amorphous SiO2 terminated with 2.1 OSiMe3 and 2.1 OH per nm², C atom (in C5H9N2, which has no bond to the surface; bonded to 3 H and N; C-N 1.46 Å) of reacted 1,3-dimethylimidazol-2-ylidene (turned into C5H9N2 (with H from the slab, with no bond to the surface)), coverage 0.69 per nm² by r²SCAN+rVV10 (remark: one small patch, and a learned potential made the glass; the surface is metastable, as it has a lower form; other products may be lower) → C–H bond length 1.09 Å, vertical distance above the highest heavy atom of the adsorbate-free surface -2.6 Å
bare Pd(111), surface Pd atom (bonded to 9 Pd, and to F of the adsorbate; level with the adsorbate-free surface's top heavy atom; one of 8 alike) beside reacted ClF3 (split into Cl (on Pd) and 3 × F (on Pd)), coverage 0.95 per nm² by r²SCAN ΔSCF on r²SCAN+rVV10 geometries (remark: its lab check passed, but had no case like this; other products may be lower) → E_B(Pd 3d5/2) (E_F = 0, calibrated to one experimental line) 334.83 eV, palladium 3d5/2 core-electron binding energy shift (ΔCEBE) from the same level in the substrate -0.26 eV, initial-state contribution to the substrate-referenced palladium 3d5/2 binding-energy shift -0.18 eV, screening component of the substrate-referenced palladium 3d5/2 binding-energy shift -0.08 eV
Σ13 (320)[001] symmetric tilt grain boundary in fcc Cu, pulled along its normal at 0 K with the lateral lattice held, 50-site bicrystal 3.6 Å across at its narrowest with boundaries 13 Å apart, 450 eV cutoff, strain counted from the clean bicrystal's length by DFT-r2SCAN → most-stretched Cu–Cu bond length at 0% strain 2.76 Å, distance from the center of the largest void to the nearest nucleus at 0% strain 1.9 Å
titanium trialuminide in I4/mmm, Ti_Al–Al_i defect pair, lowest such form found, D022 structure by RPBE + dilute-defect thermodynamics with r²SCAN vibrations (remark: not checked against measurements) → base-10 logarithm of the equilibrium number of defects per lattice site at 400 °C in the stoichiometric compound -22.2, log₁₀ of the thermal-equilibrium defect concentration per lattice site at 400 °C for an 0.2 at.% Al excess -26.9, log₁₀ of the thermal-equilibrium defect concentration per lattice site at 400 °C for an 0.2 at.% Ti excess -17.6